Calculated properties

Within HSE06, Hf on Si's site next to a vacancy of N in beta-Si3N4 (space group P63/m) (charge -2, spin 1/2, on the N site with 3 Si at a mean 1.74 Å, about Cs symmetry, nucleus: N with 3 Si at 1.71 to 1.82 Å, 3.84 Å from the atom with the most spin, mean of 2 alike) is found to have an integrated p spin density inside the atomic PAW sphere of 0.009 electrons.
A nickel-on-germanium substitution in tetragonal GeO₂ (charge -1, spin 1/2, about D2h symmetry, nucleus: O with 3 Ge at 1.86 to 1.89 Å, 4.38 Å from the atom with the most spin, mean of 2 alike) was studied in HSE06, where its integrated p spin density inside the atomic PAW sphere equals 0.004 electrons.
Within HSE06, a pair made of a fluorine-on-nitrogen substitution and a calcium-on-gallium substitution in GaN (charge 0, spin 1/2, about C1 symmetry, nucleus: N with 4 Ga at 1.93 to 1.95 Å, 4.84 Å from the atom with the most spin) (remark: this charge is never the stable one) is found to have an integrated p spin density inside the atomic PAW sphere of 0.006 electrons.
Within HSE06, a cobalt-on-boron substitution in BN (space group #216) (charge 0, spin 1, about Cs symmetry, nucleus: N with 3 B at 1.51 to 1.55 Å and 1 Co at 1.78 Å, 1.78 Å from the atom with the most spin, mean of 2 alike) is found to have an integrated p spin density inside the atomic PAW sphere of 0.035 electrons.
C on O's site next to Sr on Hf's site in monoclinic HfO2 (space group P21/c) (charge -1, spin 1/2, on the O site with 3 Hf at a mean 2.08 Å, about C1 symmetry, nucleus: O with 3 Hf at 2.06 to 2.09 Å, 2.75 Å from the atom with the most spin) was studied in HSE06, where its integrated p spin density inside the atomic PAW sphere equals 0.022 electrons.
Within HSE06, W on Hf's site next to interstitial H in HfZrO4 (space group Pc) (polar orthorhombic phase, Hf and Zr in alternate (001) planes, charge -1, spin 1, about C1 symmetry, nucleus: O with 1 W at 2.14 Å, 2 Zr at 2.14 to 2.23 Å and 1 Hf at 2.28 Å, 2.14 Å from the atom with the most spin) is found to have an integrated p spin density inside the atomic PAW sphere of 0.032 electrons.
A pair made of a sodium-on-magnesium substitution and a sodium-on-magnesium substitution in MgO (charge -1, spin 1/2, about C2v symmetry, nucleus: O with 6 Mg at 2.11 to 2.19 Å, 2.64 Å from the atom with the most spin) was studied in HSE06 (remark: HSE06, which gave the structure, may spread the hole too far), where its integrated p spin density inside the atomic PAW sphere equals 0.172 electrons.
Within HSE06, a pair made of a silicon-on-aluminum substitution and a silicon-on-aluminum substitution in α-Al₂O₃ (charge +1, spin 1/2, about C1 symmetry, nucleus: O with 3 Al at 1.81 to 1.91 Å, 2.29 Å from the atom with the most spin) (remark: this charge is never the stable one) is found to have an integrated p spin density inside the atomic PAW sphere of 0.060 electrons.
Hf on Zr's site next to Y on Zr's site in monoclinic ZrO2 (space group P21/c) (charge +1, spin 1, about C1 symmetry, nucleus: O with 2 Zr at 2.12 to 2.14 Å, 1 O at 2.26 Å and 1 Y at 2.26 Å, 2.65 Å from the atom with the most spin) was studied in HSE06, where its integrated p spin density inside the atomic PAW sphere equals 0.408 electrons.
Na on Al's site in wurtzite AlN (space group P63mc) (charge 0, spin 1, about Cs symmetry, nucleus: N with 3 Al at 1.82 to 1.84 Å and 1 Na at 2.20 Å, 3.55 Å from the atom with the most spin) was studied in HSE06, where its integrated p spin density inside the atomic PAW sphere equals 0.046 electrons.
Within HSE06, a pair made of a vacant indium site and a nitrogen-on-oxygen substitution in InGaZnO₄ (space group #10) (Ga and Zn ordered in rows, charge -1, spin 1/2, on the In site with 6 O at a mean 2.19 Å and the O site with 1 Ga and 3 In at a mean 2.15 Å, about C1 symmetry, nucleus: O with 1 N at 1.35 Å, 1 Zn at 2.10 Å and 1 In at 2.31 Å, part of the defect, 1.35 Å from the atom with the most spin) (remark: this charge is never the stable one) is found to have an integrated p spin density inside the atomic PAW sphere of 0.204 electrons.
Within HSE06, a vacant silicon site in hafnon (HfSiO₄) (charge +2, spin 2, about Cs symmetry, nucleus: O with 2 Hf at 2.08 to 2.13 Å and 1 O at 2.20 Å, with the most spin) (remark: a lower, rearranged state exists; the state is in doubt) is found to have an integrated p spin density inside the atomic PAW sphere of 0.701 electrons.
Within HSE06, a pair made of a lithium interstitial and a zirconium-on-silicon substitution in α-quartz SiO₂ (charge 0, spin 1/2, about C2 symmetry, nucleus: O with 1 Si at 1.58 Å, 1 Li at 1.82 Å and 1 Zr at 2.08 Å, 2.08 Å from the atom with the most spin, mean of 2 alike) is found to have an integrated p spin density inside the atomic PAW sphere of 0.013 electrons.
Within HSE06, a vacant oxygen site in ZrSiO₄ (space group #141) (charge +1, spin 1/2, about Cs symmetry, nucleus: O with 1 Si at 1.61 Å and 2 Zr at 2.15 to 2.30 Å, 1.61 Å from the atom with the most spin, mean of 2 alike) (remark: this charge is never the stable one) is found to have an integrated p spin density inside the atomic PAW sphere of 0.042 electrons.
A pair made of a vacant oxygen site and a germanium-on-lanthanum substitution in hexagonal La₂O₃ (space group #164) (charge 0, spin 1/2, on the O site with 4 La at a mean 2.39 Å, about Cs symmetry, nucleus: O with 4 La at 2.32 to 2.57 Å, part of the defect, 3.39 Å from the atom with the most spin) was studied in HSE06 (remark: this charge is never the stable one), where its integrated p spin density inside the atomic PAW sphere equals 0.010 electrons.
A pair made of a vacant oxygen site and a silver-on-zinc substitution in ZnO (charge 0, spin 1/2, about Cs symmetry, nucleus: O with 4 Zn at 1.95 to 1.99 Å, 3.49 Å from the atom with the most spin, mean of 2 alike) was studied in HSE06 (remark: this charge is never the stable one), where its integrated p spin density inside the atomic PAW sphere equals 0.025 electrons.